Task: estimate the TASK result for an interfacial As-vacancy–2F complex at the Al$_{2}$O$_{3}$/In$_{0.5}$Ga$_{0.5}$As(001) interface with As termination (1.1 Å into the In0.5Ga0.5As from interface 1, the upper As-terminated (001) face of In0.5Ga0.5As against Al2O3) (remark: one site in one model; shallow levels aren't counted).
Answer: stable charge state q for E$_{F}$ anywhere in the In$_{0.5}$Ga$_{0.5}$As band gap 1 e